PBE0-D3(BJ)/SMD//B3LYP-D4 with 12 explicit outer waters predicts that the single-electron reduction [TiF₄(H₂O)₂] → [TiF₄(H₂O)₂]⁻ in aqueous solution (remark: the method's mean absolute error on like measurements is 0.19 V) has an E° vs SHE of -0.15 V. ωB97M-V/C-PCM//B3LYP-D4 with no outer waters and a literature proton hydration energy predicts that the aqueous half-reaction [Cu(C9H6NO)(H2O)4]⁺ + e⁻ ⇌ [Cu(C9H6NO)(H2O)] + 3 H2O (ligand, in any protonation state: 8-hydroxyquinolinate) (remark: the same calculation in ωB97M-V/SMD missed its lab check) has an E° vs SHE of 0.21 V.